First-principles data

Formula & Case & Method & Remark & Iridium 4f7/2 electron binding energy below the Fermi level after calibration against a single experimental peak [eV] & Ir 4f7/2 binding energy shift relative to the substrate peak [eV] \\
\hline
clean Ir(111) & surface Ir atom (bonded to 9 Ir, and to Cl of the adsorbate; level with the adsorbate-free surface's top heavy atom; one of 4 alike) beside the adsorbed product of the step BCl3 → BCl2* + Cl*, coverage = 0.98/nm2 & PBEsol ΔSCF on r2SCAN+rVV10 geometries & its lab check passed, but had no case like this; the product may have lower forms & 60.50 & -0.31 \\